Computed values

formula	system	method	remark	min. W-F bond distance [angstrom]	d_max(W–F) [angstrom]	minimum adsorbate–substrate bond length d(W–O) [angstrom]	longest W–O bond length to the surface [angstrom]	height relative to the topmost heavy atom of the surface before adsorption [angstrom]
bare monoclinic HfO2(-111)	W atom (in F5W; bonded to 5 F, and to 2 O of the surface) of reacted WF6 (split into F5W (on Hf and O) and F (on Hf)), coverage 0.76 per nm²	r²SCAN+rVV10	other products may be lower	1.84	2.27	1.80	1.97	1.6